Simulation summary

r2SCAN predicts that Mg3MnTe4 (space group P-4m2) has a phonon mean free path at 50% cumulative lattice thermal conductivity at 300 K (BTE, r2SCAN) of 176.9 nm and a r2SCAN BTE 4ph share of heat-carrying phonon scattering at T = 300 K of 19.0 %.
TASK predicts that defect chalcopyrite HgGa2Se4 (space group I-4) has a calculated direct–fundamental bandgap difference (TASK) of 0.00 eV.
Boltzmann equation in r2SCAN gives In6WO12 (space group R-3) a wave-like tunneling fraction of the lattice thermal conductivity at 300 K from the Boltzmann transport equation with r2SCAN of 19.11 %, a max-to-min anisotropy ratio of the phonon thermal conductivity at 300 K from r²SCAN BTE calculations of 1.26, a smallest principal value of the lattice thermal conductivity tensor at 300 K from the Boltzmann transport equation with r²SCAN of 3.23 W m⁻¹ K⁻¹, an average relative linewidth ⟨Γ/ω⟩ at 300 K from the r2SCAN phonon Boltzmann equation of 3.95 % and a Tr(κL)/3 at 300 K from DFT (r2SCAN) and the Boltzmann transport equation of 3.50 W m⁻¹ K⁻¹.
r2SCAN predicts that Li2Ca3N6 (space group P63/mcm) (remark: the magnetic order is undecided) has a maximum atomic magnetic moment μ_max of 0.06 μ_B, a magnetic polarization J of 0.03 T, a magnitude of the spin polarization at the Fermi level of 15 % and an energy gain of the FM state over the most stable alternative spin configuration of 4 meV per magnetic atom.